BaMn2P2 [I4/mmm] by DFT-r2SCAN => ΔE_f -1.05 eV per atom
cubic Laves phase LuIr2 by r2SCAN+rVV10, corrected for spin-orbit coupling => ΔE_f -0.88 eV per atom
Bi2MnTe4 [R-3m] by r2SCAN+rVV10, corrected for spin-orbit coupling => ΔE_f -0.28 eV per atom
K2NiF4-type Ba2ZrS4 by HSEsol => ΔE_f -2.16 eV per atom